DFT results

r²SCAN run on hydrogen interstitial close to the amorphous La2O3/amorphous HfO2 interface, 0.7 Å from interface 1 in a-La2O3, bonded to 1 O for q = +1 and to 1 Hf + 2 La for q = -1, EF at the VBM of a-La2O3, relative to H2 molecules (remark: one site in one model; its depth differs with its charge; not checked against measurements) finished: defect formation energy E_f for q = +1 = -1.63 eV
harmonic transition-state theory on optB88-vdW//rev-vdW-DF2 run on elementary step SiH4* → SiH3* + H* on the Si termination of tetragonal WSi2(112) at 18.5 nm⁻² W precoverage, 1.24 nm² surface supercell (remark: the same calculation in rev-vdW-DF2 missed its lab check on clean surfaces' barriers; an adsorbed state may be short-lived; the surface itself rearranges; the layer rearranges into a higher form than its reference, and a lower one may exist; the layer is metastable; only an estimate, as no saddle converged) finished: log10 of the reverse rate constant in s⁻¹ at 300 °C, per site at unit coverages = 0.7
GGA-PBEsol run on tetragonal (P42/nmc) Hf0.5Zr0.5O2 with Al on 12.5% of the cation sites and compensating vacancies on 3.12% of the O sites, clamped to the polar phase's (001) plane at +2% biaxial strain, in its own lowest orientation, one quasi-random Hf14Zr14Al4O62 cell (remark: the same calculation in r2SCAN+rVV10 missed its lab check; the tetragonal cell is distorted, and is tetragonal only on average) finished: energy with respect to the monoclinic-phase film = 51.3 meV per formula unit
r²SCAN+rVV10 + harmonic transition-state theory on rescaled r²SCAN geometries and vibrations run on iridium oxide (IrO2) in P42/mnm, No. 136, P_i diffusion, least favorable direction for diffusion, contained in the (001) plane (remark: not checked against measurements; one saddle of the network is mostly a move of host atoms, with an assumed prefactor; most of the impurity would be trapped at vacancies, so a measured diffusivity would be lower; reaching this path from the most stable site may cost more) finished: log10 of the diffusion coefficient in m²/s at 100 °C = -45.7, log10 of the diffusion coefficient in m²/s at 400 °C = -28.1, log10 of the diffusion coefficient in m²/s at 800 °C = -19.8, Arrhenius activation energy Ea of diffusion at 400 °C = 2.94 eV, log₁₀[D₀/(m² s⁻¹)] at 400 °C = -6.0
rev-vdW-DF2 run on CH3C(O)O on Rh(100) (remark: this method missed its lab check) finished: E_form (ref. CH4(g), H2O(g), H2(g)) = 1.31 eV
rev-vdW-DF2//r²SCAN+rVV10 run on Si(100)-2×1 with the dangling bond of every dimer atom saturated by one H, etch step (*Si)2(*SiH)SiI + I2(g) → (*Si)(*SiH)SiI2 + *SiI (I2 breaking the Si-Si back bond), 1.18 nm² supercell (remark: r2SCAN+rVV10 missed its lab check on barriers; a lower path may exist) finished: barrier height ΔE‡ above the adsorbed pre-reaction complex = 1.46 eV, E(TS) − E(separated reactants) = 0.99 eV, reverse barrier height = 0.64 eV, overall forward barrier (maximum energy rise between any two states in reaction order) = 1.46 eV
DD-PBE0 on HSE06 geometries run on α-GaN, Mg_Ga–B_Ga complex, charge 0, spin 1/2, about C1 symmetry, nucleus: N with 4 Ga at 1.94 to 1.96 Å, 2.97 Å from the atom with the most spin finished: isotropic hyperfine parameter A_iso of ¹⁴N = 3.97 MHz, dipolar hyperfine coupling T of ¹⁴N (A∥ = A_iso + 2T) = 2.64 MHz, ¹⁴N nuclear quadrupole coupling constant = 0.19 MHz, Voronoi spin population of the atom = 0.046 electrons
B2GP-PLYP-D3(BJ)//ωB97X-D3(BJ) run on the gas-phase dissociative electron attachment e⁻ + Nb(iPr)Cl4 → Nb(iPr)Cl3⁻ + Cl (remark: not checked against measurements) finished: 0 K thermochemical threshold energy = 1.33 eV